When Zn2Mn3O8 (P63mc) is calculated with r²SCAN+U, the mean Bader basin volume (Zn) is 9.4 Å³, the mean Bader basin volume (Mn) is 6.8 Å³ and the mean Bader basin volume (O) is 11.7 Å³.

We ran r²SCAN+rVV10 on BaAgAs (P-6m2) and found that its elastic constant (C11) is 118 GPa, its elastic constant (C12) is 38.9 GPa, its elastic constant (C13) is 26.8 GPa, its elastic constant (C33) is 75.0 GPa and its elastic constant (C44) is 28.3 GPa.

When MgHfCu4 (F-43m) is calculated with r2SCAN, the shear modulus is 66.0 GPa, the Young's modulus is 170 GPa, the Poisson ratio is 0.29, the density is 8.96 g/cm³, the hydrostatic bulk modulus is 133 GPa and the universal anisotropy index is 0.21.

When BaSr2Fe2N4 (Immm) is calculated with r2SCAN, the mean Bader charge (Ba) is 1.47 e, the mean Bader charge (Sr) is 1.49 e, the mean Bader charge (Fe) is 0.79 e and the mean Bader charge (N) is -1.51 e.

When Ce4PaO10 (I4/mmm) is calculated with r2SCAN, the net spin moment (with spin-orbit coupling) is 0.91 μB per formula unit.

We ran r²SCAN+rVV10 on BaCaLa2Te4 (P2/m) and found that its unscreened plasma energy of free electrons is 3.45 eV, its least unscreened plasma energy over polarisations is 3.12 eV, its lowest plasmon is 12.45 eV, its sunlight absorbed by an opaque piece is 68 %, its daylight through a 10 nm film is 84 % and its width of hyperbolic range is 0.00 eV.

When Ag2SnF6 (P21/c) is calculated with r2SCAN, the distance to the next valence band is 0.00 eV.

We ran r2SCAN on Sr3Ga4Al2 (C2/m) and found that its volume is 25 Å³/atom.

When Y2TiAlN (P4/mmm) is calculated with r2SCAN, the reflectance (450 nm) is 47 %, the reflectance (550 nm) is 47 %, the reflectance (633 nm) is 50 % and the reflectance (650 nm) is 50 %.

When Y4AgZnAl2 (R-3m) is calculated with r2SCAN, the states at the Fermi level per eV per atom of its element (Y 4d) is 1.16, the states at the Fermi level per eV per atom of its element (Ag 4d) is 0.14, the states at the Fermi level per eV per atom of its element (Zn 3d) is 0.013 and the states at the Fermi level per eV per atom of its element (Al 3p) is 0.18.

When Sc2InAl2 (Cmmm) is calculated with r2SCAN, the shear modulus is 56.6 GPa, the Young's modulus is 138 GPa, the Poisson ratio is 0.22, the density is 4.33 g/cm³, the hydrostatic bulk modulus is 81.5 GPa and the universal anisotropy index is 0.32.

When CsPmIn2Br6 (R3) is calculated with r²SCAN+rVV10, the nearest neighbours (Pm–Br) is 2.85 Å, the nearest neighbours (In–Br) is 3.12 Å and the nearest neighbours (Cs–Br) is 3.46 Å.

When InBrCl2 (P-1) is calculated with r²SCAN+rVV10, the field gradient Vzz (In) is 0.74 ×10²¹ V/m², the field gradient's asymmetry (In) is 0.23, the quadrupole coupling size (In) is 13.7 MHz, the highest NQR line (In) is 2.28 MHz, the field gradient Vzz (Br) is -29.3 ×10²¹ V/m² and the field gradient's asymmetry (Br) is 0.32.

When La2Ru2Zn2C (C2/m) is calculated with r2SCAN, the shear modulus is 32.1 GPa, the Young's modulus is 85.5 GPa, the Poisson ratio is 0.33, the density is 7.69 g/cm³, the hydrostatic bulk modulus is 84.9 GPa and the universal anisotropy index is 1.3.

When Mg2CrPt9 (P4/mmm) is calculated with r2SCAN, the states at the Fermi level per eV per atom of its element (Cr 3d) is 1.35 and the states at the Fermi level per eV per atom of its element (Pt 5d) is 0.92.

We ran r2SCAN on Y2RhPtGa4 (Amm2) and found that its calculated band gap is 0.0 eV.

We ran r2SCAN on CrFe14Si (Cmmm) and found that its mean Bader charge (Cr) is 0.54 e, its mean Bader charge (Fe) is -0.01 e and its mean Bader charge (Si) is -0.40 e.

When Nb6VRh (Pm-3) is calculated with r2SCAN, the reflectance (450 nm) is 63 %, the reflectance (550 nm) is 68 %, the reflectance (633 nm) is 67 % and the reflectance (650 nm) is 68 %.

When Sc4RuSb (P2_1/m) is calculated with r2SCAN, the quadrupole coupling size (Sb) is 168 MHz and the highest NQR line (Sb) is 48.8 MHz.

When Sr3GeAs4 (Pnma) is calculated with r²SCAN+rVV10, the electrons per atom (filled shells, Ge 4s) is 1.3, the band centre from the valence band top (filled shells, Ge 4s) is -9.37 eV, the electrons per atom (filled shells, Ge 4p) is 2.5, the electrons per atom (filled shells, As 4s) is 1.7, the band centre from the valence band top (filled shells, As 4s) is -10.13 eV and the electrons per atom (filled shells, As 4p) is 4.2.

We ran r2SCAN on Mg3Rh2PtIn3 (P-62m) and found that its electrons per atom (filled shells, In 5p) is 2.5 and its band centre from the Fermi level (filled shells, In 5p) is -3.28 eV.

We ran r2SCAN on Ba2Ga5Al3 (P-4m2) and found that its electrons per atom (filled shells, Ba 5p) is 5.9, its band centre from the Fermi level (filled shells, Ba 5p) is -13.66 eV, its electrons per atom (filled shells, Ga 4s) is 1.1, its band centre from the Fermi level (filled shells, Ga 4s) is -6.35 eV, its electrons per atom (filled shells, Ga 4p) is 2.3 and its band centre from the Fermi level (filled shells, Ga 4p) is -3.13 eV.

When Zn3Al2Cr12Se24 (I-4m2) is calculated with r2SCAN, the hole mass (in the ab plane) is 5.0 m_e and the hole mass (along c) is 18 m_e.

When Ca3Au4Al7 (C2/m) is calculated with r2SCAN, the volume is 19 Å³/atom.